compound & symmetry & case & functional & remark & surface energy [J/m²] & measured \\
\hline
rock salt KF & - & (110) facet, slab thickness = 9.4 Å & LDA & doubtful: it includes the strain energy of another functional's geometry & 0.6 & - \\
rhombohedral Fe₄Co & R3̄m & (101̄1) facet, slab thickness = 6.2 Å & EAM (force field) & - & 1.7 & - \\
HfTi & C2 & (100) surface, 10.5 Å film & LDA & doubtful: it includes the strain energy of another functional's geometry & 2.5 & - \\
β-brass (CuZn) & - & (110) facet, slab thickness = 12.4 Å & GGA-PBE & doubtful: it includes the strain energy of another functional's geometry & 1.0 & - \\
cubic K₂PtBr₆ & Fm3̄m & (111) facet, slab thickness = 18.3 Å & r²SCAN & - & 0.1 & - \\
alpha-quartz SiO2 & P3221 & (0001) surface, 12.7 Å film & r²SCAN & - & 2.6 & SiO2 (quartz, P3121): mean surface energy = 0.78 J/m² (powder) \\
tetragonal ZrOS & P4/nmm & (100) facet, slab thickness = 9.0 Å & r²SCAN & - & 1.0 & - \\
orthorhombic TaWO₄ & Cmmm & (010) facet, slab thickness = 14.2 Å & LDA & doubtful: it includes the strain energy of another functional's geometry & 1.6 & - \\
LiSiNO & Pca21 & (100) surface, 10.5 Å film & CHGNet 0.3.0 (machine-learned potential) & - & 1.2 & - \\
orthorhombic WMo₂Si₆ & Immm & (010) facet, slab thickness = 7.8 Å & MACE-MPA-0 (machine-learned potential) & - & 2.3 & - \\
tetragonal Th₃Si₂ & P4/mbm & (101) facet, slab thickness = 5.4 Å & SevenNet-0 (machine-learned potential) & - & 1.2 & - \\
monoclinic IrCoSi₂ & P2₁ & (100) facet, slab thickness = 13.7 Å & PET-OMat-S (machine-learned potential) & - & 2.0 & - \\
rock salt ZrC & - & (110) facet, slab thickness = 6.6 Å & PW91 & doubtful: it includes the strain energy of another functional's geometry & 3.3 & ZrC (Fm-3m): mean surface energy = 0.9 J/m² \\
hexagonal InAlO₃ & P6₃/mmc & (101̄0) facet, slab thickness = 11.3 Å & GGA-PBEsol & - & 1.1 & - \\
antifluorite Na2S & Fm-3m & (111) surface, 15.1 Å film & PBE+D3 & doubtful: it includes the strain energy of another functional's geometry & 0.5 & - \\
tetragonal TaAs & I4₁md & (110) facet, slab thickness = 4.9 Å & rSCAN & doubtful: it includes the strain energy of another functional's geometry & 1.6 & - \\